First-principles data

A neutral missing indium atom (v_{In}) in InPd2Pt (P4/mmm) (32-atom host supercell, chemical potentials taken from the elemental phases) was studied in DFT (r2SCAN), where its defect formation enthalpy ΔHf equals 3.38 eV. Within DFT (r2SCAN), Ag5Pt(110) surface (P4/mmm) (t_film = 6.0 Å) is found to have a surface energy σ of 1.18 J/m^2. CoSbTe (P21/c) was studied in DFT (r2SCAN), where its average nearest-neighbor distance around Te (CN = 4) equals 2.643 Å. Within PBEsol+D3, ordered BaSe0.5Te0.5(11-20) surface (R-3m) (t_film = 4.8 Å) (remark: doubtful: it includes the strain energy of another functional's geometry) is found to have a surface energy σ of 0.61 J/m^2. Al2GaB2As5(11-20) surface (R3m) (t_film = 3.8 Å) was studied in DFT (PBEsol), where its electron affinity equals 4.34 eV. Within hybrid DFT (HSE06), AgCs2F4 (I4/mmm) (remark: doubtful: it includes the strain energy of another functional's geometry) is found to have an E_form of -2.05 eV atom⁻¹. Within DFT-LDA, ordered PdGe0.5Si0.5(100) surface (P21) (t_film = 4.9 Å) is found to have an electronic density of states near the Fermi level (within about 0.2 eV) of 0.322 states/eV per atom. Within DFT-LDA, TcV (Pm-3m) is found to have an electronic density of states near the Fermi level (within about 0.2 eV) of 0.428 states/eV per atom and a Fermi velocity averaged over the Fermi surface of 5.800 10⁵ m/s.